Calculated properties

With r2SCAN + T-matrix, we obtain for a C-for-Al substitution (CAl) in AlN (neutral, 1 unpaired electron, C relaxed off the site) (remark: not checked against measurements; leaves out scattering by the defect's spin or reorientation) a lowest resonant phonon-scattering frequency (sharp or broad, from the scattering phase shifts) of 5.8 THz. With r2SCAN + T-matrix, we obtain for an Y-for-Al substitution (YAl) in zincblende AlP (neutral) (remark: not checked against measurements) a lowest resonant phonon-scattering frequency (sharp or broad, from the scattering phase shifts) of 2.1 THz. Calculations on a Ca-for-C substitution (CaC) in 4H-SiC (P63mc, #186) (4H polytype, hexagonal (h) C site, charge -1, 1 unpaired electron, Ca relaxed off the site) with r2SCAN + T-matrix (remark: not checked against measurements; the defect's scattering is probably a little low; a charged defect's resonance can depend on the cell's size; leaves out scattering by the defect's spin or reorientation; rough, as an atom is too loosely held to be harmonic; its structure depends on the supercell's size) yield a lowest resonant phonon-scattering frequency (sharp or broad, from the scattering phase shifts) of 2.0 THz. Calculations on C on O's site in α-Al2O3 (R-3c) (neutral, 2 unpaired electrons) with HSE06 (partly with r2SCAN force constants) + T-matrix (remark: not checked against measurements; leaves out scattering by the defect's spin or reorientation) yield a lowest resonant phonon-scattering frequency (sharp or broad, from the scattering phase shifts) of 8.6 THz. With r2SCAN + T-matrix, we obtain for an In-for-B substitution (InB) in BN (F-43m, #216) (neutral) (remark: not checked against measurements) a lowest resonant phonon-scattering frequency (sharp or broad, from the scattering phase shifts) of 5.3 THz. With PBEsol (partly with r2SCAN force constants) + T-matrix, we obtain for H on O's site in bixbyite In2O3 (Ia-3) (charge +1) (remark: not checked against measurements; the defect's scattering is probably a little low; a charged defect's resonance can depend on the cell's size; rough, as an atom is too loosely held to be harmonic) a lowest resonant phonon-scattering frequency (sharp or broad, from the scattering phase shifts) of 2.0 THz. With HSE06 (partly with r2SCAN force constants) + T-matrix, we obtain for H on Ge's site in diamond-cubic Ge (Fd-3m) (charge -3, H relaxed off the site, like an interstitial beside a vacancy) (remark: not checked against measurements; rough, as its electronic state depends on the k-points; rough, as an atom is too loosely held to be harmonic) a lowest resonant phonon-scattering frequency (sharp or broad, from the scattering phase shifts) of 1.8 THz. With PBEsol (partly with r2SCAN force constants) + T-matrix, we obtain for interstitial F in α-Ga2O3 (R-3c) (charge -1) (remark: not checked against measurements; the defect's scattering is probably a little low; a charged defect's resonance can depend on the cell's size) a lowest resonant phonon-scattering frequency (sharp or broad, from the scattering phase shifts) of 3.9 THz. Calculations on a Mo-for-B substitution (MoB) in cubic BAs (F-43m, #216) (neutral, 1 unpaired electron) with r2SCAN + T-matrix (remark: not checked against measurements; leaves out scattering by the defect's spin or reorientation; rough, as its electronic state depends on the k-points) yield a lowest resonant phonon-scattering frequency (sharp or broad, from the scattering phase shifts) of 2.8 THz. Calculations on a Ta-for-Ga substitution (TaGa) in ZnInGaO4 (R3m, #160) (ordered model, charge +2) with r2SCAN + T-matrix (remark: not checked against measurements; the defect's scattering is probably a little low; a charged defect's resonance can depend on the cell's size; the real, disordered material conducts heat much less well) yield a lowest resonant phonon-scattering frequency (sharp or broad, from the scattering phase shifts) of 3.0 THz. With r2SCAN + T-matrix, we obtain for O on Ge's site in zinc-blende GeSi (F-43m) (ordered model, neutral, O relaxed off the site, like an interstitial beside a vacancy) (remark: not checked against measurements; the real, disordered material conducts heat much less well) a lowest resonant phonon-scattering frequency (sharp or broad, from the scattering phase shifts) of 2.1 THz. With PBEsol (partly with r2SCAN force constants) + T-matrix, we obtain for interstitial Zn (Zn_i) in cubic diamond (C) (charge -1, 1 unpaired electron) (remark: not checked against measurements; leaves out scattering by the defect's spin or reorientation; from a small supercell, whose images affect the defect strongly) a lowest resonant phonon-scattering frequency (sharp or broad, from the scattering phase shifts) of 6.8 THz.